Calculated properties

| crystal | symmetry | case | functional | remark | result |
|---|---|---|---|---|---|
| CsCl-type PdCu | - | Ga substitutional on Cu, 3.7% Ga | HLE17 | doubtful | near-Fermi-level density of states (DOS, window half-width ≈ 0.4 eV) 0.258 states/eV per atom |
| Au$_{2}$Al | Cmc2$_{1}$ | (010) surface, 4.4 Å film | HSE06 | - | E$_{vac}$ − E$_{F}$ 4.54 eV |
| Ba$_{5}$RhAu$_{2}$ | Pbam | (100) surface, 9.0 Å film | MS0 | - | near-Fermi-level density of states (DOS, window half-width ≈ 0.2 eV) 0.812 states/eV per atom |
| Hf$_{2}$PSe$_{2}$ | R$\bar{3}$m | two-dimensional crystal, 3 layers | rVV10 | doubtful | E$_{vac}$ − E$_{F}$ 5.22 eV |
| RuCoRh | Pmm2 | - | PBEsol+DMFT | - | largest persistent d-electron local moment in the paramagnet 0.654 μ_B; largest unscreened (instantaneous) d-shell local moment 1.631 μ_B; mass enhancement m*/m 1.644 |
| MgHg$_{2}$ZnTe$_{4}$ | R3m | Bi substitutional on Te (next to 3 Hg and 1 Zn), 1 in 16 | LDA | doubtful: the moment doesn't fit the electron count, so bands are partly filled on this k-mesh | calculated energy gap between occupied and unoccupied states 0.000 eV |
| ordered CdS$_{0.2}$Se$_{0.8}$ | Cm | - | Stillinger-Weber (force field) | - | cell volume per atom 27.1 Å³/atom |
| CrPd$_{8}$ | I4/mmm | (100) surface, 16.4 Å film | PBEsol | not the ground state | near-Fermi-level density of states (DOS, window half-width ≈ 0.2 eV) 1.697 states/eV per atom; spin polarization P close to the Fermi level 36.51 %; largest on-site spin moment 2.744 μ_B |
| In$_{3}$GaAsSb$_{3}$ | R3m | (11$\bar{2}$0) surface, 6.7 Å film | SevenNet-l3i5 (machine-learned potential) | - | surface energy per unit area 0.33 J/m2 |
| Cu$_{2}$ZnSnSSe$_{3}$ | P1 | Pb substitutional on Sn, 1 in 4 | LDA | doubtful: it includes the strain energy of another functional's geometry | substitutional energy 0.53 eV |
| MoGe2O6 | C2/c | - | PBEsol+DMFT | - | largest persistent d-electron local moment in the paramagnet 1.816 μ_B; largest unscreened (instantaneous) d-shell local moment 2.158 μ_B |
| TaRu$_{2}$Fe | Fm$\bar{3}$m | neutral vacant Ru site, 32-atom cell | r²SCAN | doubtful: two programs disagree under PBEsol | near-Fermi-level density of states (DOS, window half-width ≈ 0.4 eV) 0.442 states/eV per atom |
| ordered Mg$_{0.5}$Zn$_{0.5}$S | Pna2$_{1}$ | neutral vacant S site (site 2 of 2), 32-atom cell, from the pure elements | LDA | doubtful: it includes the strain energy of another functional's geometry | energy of formation 4.46 eV |
| Y$_{5}$PtZn$_{4}$ | P4/mmm | (110) surface, 10.0 Å film | LDA | doubtful: it includes the strain energy of another functional's geometry | surface energy per unit area 1.41 J/m2 |
| YOs$_{2}$Si$_{2}$ | I4/mmm | neutral vacant Si site, 25-atom cell | r²SCAN | - | near-Fermi-level density of states (DOS, window half-width ≈ 0.4 eV) 0.566 states/eV per atom |
| Y5Ir3 | Cc | neutral Ir vacancy (10-fold site), 32-atom cell | r²SCAN | - | average nearest-neighbor outward relaxation at the defect site 0.036 Å; largest displacement of a host atom 0.158 Å |
| RuCoNiAl | - | (100) surface slab, about 7 Å thick, with Pt for the outermost Al | r²SCAN | - | near-Fermi-level density of states (DOS, window half-width ≈ 0.2 eV) 0.809 states/eV per atom; spin polarization P close to the Fermi level -30.50 %; largest on-site spin moment 2.016 μ_B |
| Ca$_{2}$LaCu | P4mm | - | HISS+SOC | - | calculated energy band gap 0.00 eV |
| SrHfV2O8 | P-3m1 | neutral V interstitial, 36-atom cell, from the pure elements | r²SCAN+D3(BJ)-ATM | - | energy of formation 1.03 eV |
| H-type La$_{2}$Si$_{2}$O$_{7}$ | - | neutral vacant La site (site 1 of 4), 44-atom cell, from the pure elements | PET-OMat-S (machine-learned potential) | - | energy of formation 13.90 eV |
| AgSn$_{5}$Sb$_{4}$ | I4/mmm | (100) surface, 6.0 Å film | HISS | - | E$_{vac}$ − E$_{F}$ 4.40 eV |
| spinel Mg$_{2}$VO$_{4}$ | - | Ga substitutional on Mg, 1 in 8 | r²SCAN | - | near-Fermi-level density of states (DOS, window half-width ≈ 0.4 eV) 0.310 states/eV per atom; spin polarization P close to the Fermi level 100 %; total spin magnetic moment of the cell 5 μ_B; largest on-site spin moment 1.338 μ_B |
| Sr$_{2}$FeAlO$_{6}$ | P4/mmm | Ge substitutional on Al, 1 in 4 | MS0 | - | largest on-site spin moment 2.844 μ_B |
| ScTe4 | P4/mcc | - | WC | - | calculated energy band gap 0.00 eV |